Simulation summary

Calculations on N on C's site next to Sc on Si's site in 4H-SiC (space group P63mc) (4H polytype, charge 0, on the C site with 4 Si at 1.88 to 1.90 Å and the Si site with 4 C at 1.88 to 1.89 Å, atom: C with 3 Si at 1.83 Å and 1 Sc at 2.10 Å, 2.1 Å from the defect) with r2SCAN yield a net Bader charge on C in the ground state of -2.63 e and a change in C Bader charge relative to the perfect crystal of 0.10 e. Calculations on an O atom (bonded to 3 Ga at 1.89 to 1.94 Å) (the higher in coupling of 2 such) in amorphous ternary oxide containing gallium and zinc in a mole ratio of 5 to 1 (quenched structure 6, no defects) with HSE06 on r²SCAN geometries (remark: such values missed their lab check; a learned potential made the glass) yield a ¹⁷O quadrupole coupling constant (C_Q) of 7.02 MHz. With PBEsol ΔSCF on r²SCAN+rVV10 geometries, we obtain for a surface O atom (bonded to Si, and to Ta of the adsorbate; 0.3 Å below the adsorbate-free surface's top heavy atom) beside the adsorbed product of the step O-TaCl4* + NH3 → O-TaCl3(NH2)* + HCl (earlier: TaCl5 binds at O-H and loses Cl as HCl) on α-cristobalite SiO2(101) with 4.9 single silanols per nm² (coverage 0.61 per nm²) (remark: its lab check passed, but had no case like this; the product may have lower forms) an E<sub>B</sub>(O 1s) (adsorbate-free surface E<sub>vac</sub> = 0, calibrated to one experimental line) of 537.50 eV and an O 1s CLS relative to the substrate component of -0.44 eV. Calculations on the gas-phase reaction MoO2Br2 + Si(NH2)4 → MoO2(NH2)Br + SiBr(NH2)3 (second reactant: a molecular model of an amino group; surface modeled: silicon nitride) with ωB97X-D3(BJ) yield a d(Mo–N) of the new bond in the first product of 1.91 angstrom, a MBO of the newly formed Mo–N bond in product 1 of 1.11, a q_Mo (Hirshfeld, product 1) of 0.88 e, a d(Si–Br) of the new bond in the second product of 2.24 angstrom, a Si-Br Mayer BO (bond formed, product 2) of 1.05 and a Hirshfeld (stockholder) charge on the second product's Si atom of 0.43 e. With r²SCAN+rVV10, we obtain for HCl-covered Si(100), 5.1 molecules/nm² adsorbed on the clean p(2×2) buckled-dimer reconstruction (simulation cell with a 1.18 nm² cross-section parallel to the surface) (remark: a rebuilt layer, which a real surface needn't reach) a mean QTAIM (Bader) atomic charge in the starting surface, surface Si subsequently bonded to 1 added H of -0.20 e, a post-modification mean Bader charge of surface Si bound to 1 added H of 0.75 e, an average backbond length to Si before the modification for surface Si bound to 1 of the added H (intact backbonds only) of 2.354 angstrom and a mean bond distance from surface Si carrying 1 added H to its back-bonded Si neighbors, intact bonds, after modification of 2.363 angstrom. With r²SCAN ΔSCF on HSE06 geometries, we obtain for a Hf atom (bonded to 6 O at 1.95 to 2.42 Å; 2.2 Å from the defect's centre; 5.0 Å into the amorphous HfO2 from the other interface) at an O vacancy (charge +2; 5.5 Å into the amorphous HfO2 from the interface) in a stack of a-HfO<sub>2</sub>/a-In<sub>3</sub>GaZn<sub>2</sub>O<sub>8</sub> stack (remark: atoms' shifts narrowly missed their lab check; one small model of the interface; includes a wider rearrangement of the stack; atoms move off their sites; the frozen core made Hf's shifts 21% too large in test molecules) a ΔBE(Hf 4f) vs. the interior mean of defect-free amorphous HfO<sub>2</sub> of 0.17 eV. With RPBE+D4, we obtain for diffusion of the interstitial H in bulk CoSi2 (remark: the same calculation in r2SCAN missed its lab check) a migration energy of 0.33 eV. Calculations on the reaction Ru(CH2CHCHCH2)(PhEt)* + O* → Ru(cyclo[C(CHCH3)CHCHCHCHCH])(CH2CHCHCH2)* + OH* on Ru(0001) precovered with 7.5 O per nm² (1.59 nm² cell, PhEt: ethylbenzene) with RPBE//rev-vdW-DF2 (remark: the barrier may be far too high, as the path may not begin at the reactant's lowest pose; the barrier may be too low, as DFT didn't follow the whole path; the clean surface's cell may differ in width) yield a ΔΔE_TS (covered − clean, each vs. gas phase) of 1.91 eV. With harmonic transition-state theory on r²SCAN+rVV10//rev-vdW-DF2, we obtain for the reaction TiCpCl3* → Ti(cyclo[CCHCHCHCH])Cl3* + H* on Al-terminated Al3Ti(110) precovered with 8.6 Cl per nm² (1.4 nm² cell) (remark: the same calculation in rev-vdW-DF2 missed its lab check on clean surfaces' barriers; the surface itself rearranges; the layer rearranges into a higher form than its reference, and a lower one may exist; may include a further rebuilding of the surface; the layer is metastable; may be too fast, as any rise to the separated fragments isn't counted) a log10 of the probability of reaction per impinging gas molecule at 300 °C, provided the layer does not block it of -17.9. With ωB97M-V/SMD//B3LYP-D4 with no outer waters, we obtain for the aqueous conversion of [Zn(H2PO4)3(H2O)3]⁻ (octahedral, singlet, ligand bound by 2 phosphoryl O and 1 phosphoryl OH, protonated at coordinated phosphoryl O and phosphoryl O ×5) to [Zn(H2PO4)3(H2O)2]⁻ (trigonal bipyramidal, singlet, ligand bound by 3 phosphoryl O, protonated at phosphoryl O ×6) (balanced by liquid water; ligand, in any protonation state: phosphate) (remark: not checked against measurements) a standard-state Gibbs free energy change (25 °C) of 3.8 kJ mol⁻¹. With LAK on r²SCAN geometries, we obtain for a Zn atom (neighbours O at 2.00, 2.03, 2.07 and 2.19 Å; H at 1.78 Å; nearest metal Ga at 2.87 Å; 1.78 Å from the defect) at an O vacancy holding one H (charge 0; as H on metal; the missing O was bonded to 1 Ga and 2 Zn; nearest metals Zn at 1.6 Å, Zn at 1.8 Å, Ga at 2.2 Å, Zn at 3.3 Å and Ga at 3.3 Å) in low-density a-InGaZnO<sub>4</sub> model with ρ = 5.53 g·cm⁻³ (remark: not checked against measurements; a learned potential made the glass; the isotropic part lacks core polarization; this form is never the stable one in HSE06) a ⁶⁷Zn Fermi contact coupling constant of 40.5 MHz, a smallest-magnitude ⁶⁷Zn A-tensor principal component of 38.2 MHz, a zinc-67 principal hyperfine parameter A of intermediate magnitude of 38.8 MHz and a principal value of A(⁶⁷Zn) with the largest magnitude of 44.7 MHz. Calculations on cleavage fracture on a (111) plane decorated with Cu_Rh substitutional defects in Rh (space group #225) (4.0 Cu atoms/nm² (1 per 4 primitive surface cells), charge-neutral supercell, cleaved between atomic layers 2.19 Å apart) with PBEsol on rescaled r²SCAN geometries (remark: not checked against measurements; may be of another magnetic state) yield a relaxed W<sub>sep</sub> (total for the two surfaces) of 4.68 J/m^2. With r²SCAN on r²SCAN+rVV10 geometries, we obtain for a surface Mo atom (bonded to 10 Mo, and to N of the adsorbate; 0.1 Å above the adsorbate-free surface's top heavy atom) beside intact adsorbed tBuNH2 on bare Mo(110) surface (adsorption density 0.89 nm⁻²) a net Bader charge of the molybdenum atom in the ground state of 0.20 e and a Mo Bader charge (core-hole state, incl. hole charge) of -0.24 e. Calculations on H at an interstitial site near the interface between (001)-oriented bixbyite In<sub>2</sub>O<sub>3</sub> and an amorphous Al<sub>2</sub>O<sub>3</sub> overlayer (z = 0.6 Å into a-Al<sub>2</sub>O<sub>3</sub> (z = 0 at interface 2), nearest bonded atoms 1 O at q = +1 and 2 Al at q = -1) with r2SCAN (remark: one site in one model; one charge is only metastable; its depth differs with its charge; the same calculation in HSE06 missed its lab check) yield an E(+1/-1) − E<sub>V</sub> in bixbyite In<sub>2</sub>O<sub>3</sub> of 3.24 eV. Calculations on an O atom (bonded to 3 Ga; 2.77 Å from the defect) at an O vacancy holding one H (charge +1; as H on metal; the missing O was bonded to 2 Ga and 1 Zn; nearest metals Zn at 1.9 Å, Ga at 2.0 Å, Ga at 2.5 Å, Ga at 3.1 Å and Ga at 3.2 Å) in amorphous Ga-Zn oxide (Ga:Zn = 2:1) with r2SCAN (remark: such values missed their lab check; a learned potential made the glass) yield a ¹⁷O quadrupole coupling constant (C_Q) of 6.65 MHz and a quadrupolar asymmetry parameter η<sub>Q</sub> of 0.31. Calculations on the aqueous cleavage of the Nb-O bond of NbO(OH)2-ONbO(OH)2 (a cluster model of Nb2O5) by F⁻ (3 further explicit waters, etchant at 1 mol/L, a path on which the metal first binds the new group) with B3LYP-D4/C-PCM (remark: this method missed its lab check; rough, as its top isn't a saddle; the metal has fewer neighbors than in many solids, so may react far more easily than its film; the metal may hold too few waters; ωB97M-V's barriers on metals are below measured ones; forms with a further bridge, which can be much lower, were left out) yield a Gibbs free energy at 25 °C of the upper point relative to the lower point (points taken from the ωB97M-V barrier) of 41.1 kJ mol⁻¹. Calculations on the vapor-phase oxidative addition (OA) step MoCl<sub>4</sub> + SiHCl<sub>3</sub> → MoH(SiCl<sub>3</sub>)Cl<sub>4</sub> with ωB97X-D3(BJ) yield a Hirshfeld partial charge on Mo in the reaction product of 0.57 e. Calculations on a pair made of a substitutional oxygen impurity at the nitrogen site and a substitutional iron impurity at the gallium site (ON–FeGa) in wurtzite GaN (charge 0, spin 2, about Cs symmetry, nucleus: Ga with 4 N at 1.91 to 1.97 Å, 3.18 Å from the atom with the most spin, mean of 2 alike) with r²SCAN on HSE06 geometries yield an e²qQ/h for ⁶⁹Ga of -10.5 MHz and an atomic spin population (Voronoi partitioning) of 0.005 electrons. Calculations on an Al vacancy near the interface of Si3N4 on the polar faces of Al0.25Ga0.75N (5.8 Å into the Al0.25Ga0.75N from interface 1, the metal face, (0001), of Al0.25Ga0.75N against Si3N4, at a site bonded to 4 N) with HSE06 (remark: one site in one model; the defect moves or rebonds away from this site; this method missed its lab check) yield a U_eff (q = +3) of 1.16 eV. Calculations on the gas-phase electron-impact process YCl<sub>3</sub>·thf + e⁻ → YCl<sub>3</sub> + thf⁺ + 2 e⁻ (thf: tetrahydrofuran) with B2GP-PLYP-D3(BJ)//ωB97X-D3(BJ) (remark: not checked against measurements) yield a thermochemical reaction threshold ΔE(0 K) of 11.03 eV. With HSE06 on r²SCAN geometries, we obtain for a Zn atom (neighbours O at 1.86, 1.87 and 1.97 Å; nearest metal Ga at 2.89 Å; 2.34 Å from the defect) at an O vacancy (charge +1; the missing O was bonded to 2 Ga and 1 Zn; nearest metals Ga at 1.9 Å, Zn at 2.3 Å, Ga at 2.4 Å, Zn at 3.1 Å and Ga at 3.5 Å) in amorphous In-Ga-Zn oxide (In:Ga:Zn = 1:1:2) (remark: not checked against measurements; a learned potential made the glass; the isotropic part lacks core polarization; this form is never the stable one in HSE06) a ⁶⁷Zn Fermi contact coupling constant of 45.2 MHz, a smallest-magnitude ⁶⁷Zn A-tensor principal component of 35.5 MHz, a zinc-67 principal hyperfine parameter A of intermediate magnitude of 42.1 MHz and a principal value of A(⁶⁷Zn) with the largest magnitude of 58.0 MHz. Calculations on a substitutional tungsten impurity at the aluminum site (WAl) in Al<sub>3</sub>Ru<sub>2</sub> (space group #139) (energetically preferred site among the inequivalent ones) with RPBE on r²SCAN geometries (remark: not checked against measurements) yield a W impurity formation energy, referenced to bulk W and bulk Al of 0.92 eV. With r2SCAN, we obtain for Si at the coincidence interface of Ir(111) with N-terminated wurtzite AlN(000-1) (one solute atom per 0.77 nm², matched at 4:3 surface cells, rotated by 30°, AlN strained by 1% and 1%) (remark: not checked against measurements; an idealized interface, with no sites tried inside the AlN; the fracture surfaces are metastable; includes a transfer of charge that parted faces wouldn't have) a free-surface segregation energy of a solute from a substitutional site in bulk Ir to the AlN fracture surface (negative if bound) of -2.73 eV. Calculations on Ag on Ti's site in cubic SrTiO3 (space group Pm-3m) with HSE06 (remark: less sure for a partly filled d or f shell; the host's gap is unsure) yield a trap level E<sub>t</sub> − E<sub>v</sub> (+/−) of 0.91 eV, a trap depth E<sub>c</sub> − E<sub>t</sub> (+/−) of 2.42 eV, a trap level E<sub>t</sub> − E<sub>v</sub> (−/2−) of 1.45 eV, a trap depth E<sub>c</sub> − E<sub>t</sub> (−/2−) of 1.88 eV, a trap level E<sub>t</sub> − E<sub>v</sub> (2−/3−) of 2.07 eV and a trap depth E<sub>c</sub> − E<sub>t</sub> (2−/3−) of 1.26 eV. Calculations on a substitutional gadolinium impurity at the lead site (GdPb) in orthorhombic ZrPbO<sub>3</sub> (4h lattice site, 8-fold coordinated by oxygen, mean distance 2.73 Å, best-case growth for forming this defect, gadolinium chemical potential at -5.82 eV and lead at 0 eV with respect to their elemental values) with r²SCAN with HSE06 band edges (remark: the guest's 4f shell is frozen; not checked against measurements) yield a defect formation energy at the valence band maximum (q = +1) of -1.86 eV, a defect formation energy at the valence band maximum (q = -1) of 5.32 eV and a defect formation energy E^f for a mid-gap Fermi level of 0.07 eV. With HSE06 on r²SCAN geometries, we obtain for a Zn atom (bonded to 4 O at 1.94 to 2.05 Å) (the lower in coupling of 2 such) in amorphous Ga-Zn oxide (Ga:Zn = 1:5) (defect-free, quenched sample 6) (remark: such values missed their lab check; a learned potential made the glass) an electric quadrupole interaction constant C_Q(⁶⁷Zn) of -20.2 MHz. With r2SCAN, we obtain for Bi substituting for Ti in amorphous Ru<sub>50</sub>Ti<sub>50</sub> (unweighted average over sites) (remark: not checked against measurements; a learned potential made the glass; only 1 site gave a value; sites were chosen for an easy hop of the host's atom) a solute–vacancy binding energy for an adjacent Ti vacancy (positive = attraction) of 0.48 eV and a migration barrier into a neighboring Ti vacancy of 0.41 eV. Calculations on Ge on Al's site next to Zn on Al's site in wurtzite AlN (space group P63mc) (in its lowest form at each charge) with DD-r²SCAN (remark: not checked against measurements) yield a relaxation volume in charge state 0 of 4.0 Å³, a strain derivative of the formation energy in charge state 0 under tensile biaxial strain in the (001) plane of -65 meV/%, a lowest slope of formation energy vs. tensile strain among defect orientations, uniaxial stress along [100], charge 0 of -27 meV/% and a dE_f/dε for uniaxial stress ∥ [100] (ε > 0 in tension, q = 0, max. over orientations) of -20 meV/%. With harmonic transition-state theory on RPBE//rev-vdW-DF2, we obtain for the reaction Ir(hfac)* + O* → Ir* + CF3C(O)2CHC(CF3)O* on Ir(100) (hfac: hexafluoroacetylacetonate) (remark: only an estimate, as no saddle converged) a log10(k<sub>f</sub>/s⁻¹) at 200 °C, per site at unit coverages of 1.4, a log10(k<sub>f</sub>/s⁻¹) at 300 °C, per site at unit coverages of 3.5, a log10(k<sub>f</sub>/s⁻¹) at 400 °C, per site at unit coverages of 5.0 and a log10 of the backward rate constant in site⁻¹ s⁻¹ at 300 °C and unit coverages of 7.6. With G0W0@ωB97X-D3(BJ)//ωB97X-D3(BJ), we obtain for gaseous RhO(OH) (name: hydroxooxorhodium) (remark: not checked against measurements) an ionisation energy of occupied level 7, counted from the highest, degenerate levels grouped of 12.2 eV, an ionisation energy of occupied level 8, counted from the highest, degenerate levels grouped of 12.8 eV, an ionisation energy of occupied level 9, counted from the highest, degenerate levels grouped of 13.8 eV, an ionisation energy of occupied level 10, counted from the highest, degenerate levels grouped of 14.4 eV, an ionisation energy of occupied level 11, counted from the highest, degenerate levels grouped of 14.9 eV and an ionisation energy of occupied level 12, counted from the highest, degenerate levels grouped of 15.2 eV. With r2SCAN, we obtain for an O atom (bonded to 2 In and 2 Zn; 3.29 Å from the defect) at an O vacancy with one H 2.6 Å away (charge -1; as H on metal; the missing O was bonded to 2 In and 2 Zn; the metals nearest to the vacant site are Zn at 1.6 Å, In at 1.9 Å, In at 2.1 Å, Zn at 2.5 Å and Zn at 3.5 Å) in amorphous oxide with a metal composition of In:Ga:Zn = 2:1:1 (remark: not checked against measurements; a learned potential made the glass; metals trap two of the electrons, and in HSE06 such forms are almost never as stable as charge +1; without the cell's charged background, about 0.2 eV higher per unit of positive charge; with the core hole its sign may differ) an O 1s binding energy shift in the initial-state approximation, relative to the O mean in the pristine film of 0.15 eV and a ΔE<sub>B</sub>(O 1s, initial state) with respect to the same site in the defect-free cell of 0.06 eV. Calculations on CF<sub>2</sub> adsorbed on hydroxylated α-Al<sub>2</sub>O<sub>3</sub>(1-102), with 4.1 terminal OH and 4.1 bridging OH per nm² (coverage 0.82 per nm², reacted: split into CF (on Al and O) and F (on Al), 1 C-F bond opened) with rev-vdW-DF2//r²SCAN+rVV10 (remark: not checked against measurements; other products may be lower) yield a reactive adsorption energy relative to the gas-phase molecule (negative = exothermic) of -3.62 eV.